Simulation summary

HSE06 predicts that an added Al atom (bonded to 5 O at 1.84 to 1.91 Å; 0.3 Å into the amorphous In2O3 from the interface) at Al on In's site with added H (charge +1; 1.0 Å into the amorphous HfO2 from the interface) in a stack of a-HfO2/a-In2O3 stack (remark: one small model of the interface) has an IAO partial charge on Al in the ground state of 1.22 e.